When the 197Au Mössbauer spectrum of Pd2Cu3Au (P4/mmm) is calculated with r2SCAN, the ΔE_Q(Au) is -0.87 mm/s, the principal EFG component V_zz at the Au site is -8.23 ×10²¹ V/m² and the η_Q(Au) is 0.00.
We ran r2SCAN on the 193Ir Mössbauer spectrum of Zr2IrAu (Amm2) and found that its ΔE_Q(Ir) is 3.51 mm/s, its principal EFG component V_zz at the Ir site is 21.7 ×10²¹ V/m² and its η_Q(Ir) is 0.54.
When the 197Au nuclear gamma resonance (NGR) spectrum of europium gold arsenide (EuAuAs) (P6_3/mmc, #194) is calculated with r2SCAN, the ΔE_Q(Au) is 4.15 mm/s, the principal EFG component V_zz at the Au site is 39.1 ×10²¹ V/m² and the η_Q(Au) is 0.00.
We ran r2SCAN on the 197Au nuclear gamma resonance (NGR) spectrum of barium palladium gold germanide (Ba2Pd4AuGe3) (P-4m2, #115) and found that its ΔE_Q(Au) is 1.23 mm/s, its principal EFG component V_zz at the Au site is 11.6 ×10²¹ V/m² and its η_Q(Au) is 0.00.
We ran r2SCAN on the 197Au nuclear gamma resonance (NGR) spectrum of YMgAu2Ga2 intermetallic (P-3m1, #164) and found that its ΔE_Q(Au) is 2.40 mm/s, its principal EFG component V_zz at the Au site is 22.6 ×10²¹ V/m² and its η_Q(Au) is 0.00.
When the 193Ir Mössbauer spectrum of Sr6IrZn (C2/m) is calculated with r2SCAN+rVV10, the ΔE_Q(Ir) is 0.26 mm/s, the principal EFG component V_zz at the Ir site is 1.59 ×10²¹ V/m² and the η_Q(Ir) is 0.64.
We ran r2SCAN on the 193Ir Mössbauer spectrum of MgGeIrO6 (P-31c) and found that its ΔE_Q(Ir) is 1.06 mm/s, its principal EFG component V_zz at the Ir site is 6.84 ×10²¹ V/m² and its η_Q(Ir) is 0.07.
We ran r2SCAN+rVV10 on the 197Au nuclear gamma resonance (NGR) spectrum of rubidium copper gold bromide (Rb2Cu2AuBr6) (C2/m, #12) and found that its ΔE_Q(Au) is 1.93 mm/s, its principal EFG component V_zz at the Au site is 18.2 ×10²¹ V/m² and its η_Q(Au) is 0.02.